Calculated properties

Hg2Zn5S6Se [Cm] by r2SCAN → unit cell dimension a 13.09 Å, b lattice parameter 3.911 Å, lattice parameter c 11.87 Å, β (conventional cell) 95.74 degrees
MgW2O6 [Pmn21] by OFR2 → DOS within ~0.4 eV of E_F 0.337 states/eV per atom
cubic La2O3 by TASK → calculated largest E_g near the Fermi energy 5.456 eV, calculated HOMO-LUMO gap 5.456 eV; vs measured: La2O3 (C-form, Ia-3): optical gap = 5.6 eV (film, onset of strong absorption, UV absorption edge)
CaYSe2F [P4/nmm], (100) surface, 7.9 Å film by HSE06 → CBM depth below vacuum 3.6 eV
FeNi2InC [P4/mmm], neutral In-on-Fe antisite, 30-atom cell by r2SCAN (remark: not the ground state) → avg. 1NN radial relaxation around the defect (+ outward, − inward) 0.221 Å, maximum host-atom displacement 0.221 Å
MnAs2F12 [P-1], sheet, 1 layer by LDA+U → cleavage energy 0.3 J/m2
In2Ga3AsSb4(010) surface [Imm2], 6.6 Å thick by HISS → E_vac − E_VBM 5.0 eV
AuOCl [R-3], neutral Cl antisite on the Au site (ClAu), 36-atom simulation cell, with respect to the elemental phases by MACE-MPA-0 (machine-learned potential) → E_f 1.9 eV
YVO4 [I4_1/amd], Bi-for-vanadium substitution (Bi_V), 1 out of 6 by vdW-DF3-opt2 → calculated largest E_g near the Fermi energy 2.172 eV, calculated HOMO-LUMO gap 2.172 eV; vs measured: undoped YVO4 (I41/amd): band gap = 3.5 eV
Hf4ZrC5(110) surface [I4/m], 15.5 Å thick by HSE06 → vacuum work function 3.9 eV
Ru3Ga2Al(100) surface [Cmmm], 6.3 Å thick by AM05 (remark: doubtful: it includes the strain energy of another functional's geometry) → surface formation energy 2.3 J/m2
Ag2Cu3(100) surface [P4/mmm], 6.9 Å thick by LDA → vacuum work function 4.6 eV